First-principles data

1. Ti substituting for one Si atom at a depth of 0.6 Å in Si-terminated C54 TiSi2(111), indices refer to a cell with a < b < c: rev-vdW-DF2 (remark: the clean surface is partly reconstructed) height of Ti above the clean surface's top atoms -0.84 Å, displacement of Ti from the lattice site 0.27 Å, distance from Ti to the nearest Ti 2.54 Å, distance from Ti to the nearest Si 2.60 Å, Bader charge of Ti 0.59 e, largest displacement of a host atom 0.40 Å